Calculated properties

At the DFT-PBEsol level, the band of the Si-O stretch of OH bonded to Si (mixed with the bend of OH bonded to Si; motion of the slab's own bonds; 7 modes per cell) at the reacting site after the step O-MoOCl3* + NH3 → O-MoOCl2(NH2)* + HCl (earlier: MoOCl4 binds at O-H and loses Cl as HCl) on α-cristobalite SiO2(101) with 4.9 single silanols per nm² (1.6 nm² cell) (remark: not checked against measurements; the product may have lower forms) shows an absolute IR intensity A per cell (E-field perpendicular to the surface) of 250 km/mol. According to DFT-PBEsol, the band of the C-C stretch of CH3 bonded to C (mixed with the skeletal bend at C bonded to three C and Hf; 2 modes per cell) at the reacting site after the step Si-H* + Hf(MeCp)2Me(OMe) → Si-Hf(MeCp)2(OMe)* + CH4 on Si(100)-(2×1), with one H on each dimer atom (1.2 nm² cell) (remark: not checked against measurements; the product may have lower forms; rough, from few k-points) has an in-plane infrared intensity I$_{x}$ + I$_{y}$ per cell of 91 km/mol. At the rev-vdW-DF2 level, the band of the Hf-O stretch of OH bonded to two Hf (mixed with the bend of OH bonded to two Hf; the higher in wavenumber of 2 such; one mode per cell) at the reacting site after the step O-H* + HfCl4 → O-HfCl3* + HCl on hydroxylated monoclinic HfO2(-111), with 2.3 terminal OH and 2.3 bridging OH per nm² (1.3 nm² cell) (remark: not checked against measurements; the product may have lower forms; less sure, as it couples to atoms that were held) shows an absolute IR intensity A per cell (E-field perpendicular to the surface) of 0.2 km/mol. According to DFT-PBEsol, the band of the wag of NH2 bonded to two Si (one mode per cell) at the reacting site before the step N-MoF5* + NH3 → N-MoF4(NH2)* + HF (earlier: MoF6 binds at N-H and loses F as HF; one surface proton had also moved) on (0001) face of beta-Si$_{3}$N$_{4}$ carrying 6.0 NH$_{2}$ sites and 6.0 NH sites per nm² (1.5 nm² cell) (remark: not checked against measurements) has an absolute IR intensity A per cell (E-field perpendicular to the surface) of 12 km/mol.